Calculated properties

LAK + defect scattering theory predicts that a V_Al-N_i pair in Al3Nb [I4/mmm] (Al vacancy at Wyckoff 2b, D0_22 structure) (remark: not checked against measurements; only the initial slope, as a whole at.% may add far less; may not be converged with the cell's size) has a residual resistivity in the dilute limit (averaged over directions) of 46.1 μΩ cm per at.%.